Computed values

NbSSe, atomically thin sheet, under an in-plane biaxial strain of +1.5% | GGA-PBEsol | mean distance to the nearest neighbour 2.510 Å | height between the outermost atoms 3.187 Å | shortest distance from Nb to its first shell of neighbours 2.462 Å | longest distance from Nb to its first shell of neighbours 2.607 Å
ordered Sn$_{0.5}$Si$_{0.5}$O$_2$ [#150] | MACE-MPA-0 (machine-learned potential) (remark: without LO-TO splitting) | highest zone-center phonon frequency 1126 cm-1
Nb$_2$Se$_5$ [#139] | GGA-PBE | density of states within about 0.2 eV of the Fermi level 0.543 states/eV per atom
TiMoAl2 [Pmmm] | GGA-PBEsol (remark: without LO-TO splitting) | highest zone-center phonon frequency 360 cm-1
K2BrI [P4/mmm] | GGA-PBE | shear modulus (Hill average) 5.12 GPa | Young's modulus (Hill average) 13.68 GPa | elastic constant C11 35.30 GPa | elastic constant C12 2.93 GPa | elastic constant C13 3.37 GPa
MgCuAl4O8 [F-43m], +2% uniaxial strain along [001] | GGA-PBEsol | volume 9.5 Å³/atom
Ca$_3$SiS [#74] | PET-OMAD-S+D3(BJ) (machine-learned potential) | volume 26.4 Å³/atom
BAlAsSb [#6] | LAK (remark: doubtful: it includes the strain energy of another functional's geometry) | formation energy 0.14 eV/atom